DFT results

1. Zr2InSn [P4/mmm], neutral v_Sn, supercell size: 32 atoms: DFT (r2SCAN) density of states N(E) averaged over approximately E_F ± 0.4 eV 0.566 states/eV per atom
2. Nb2V3Al [R-3m]: DFT-LDA density of states N(E) averaged over approximately E_F ± 0.4 eV 1.109 states/eV per atom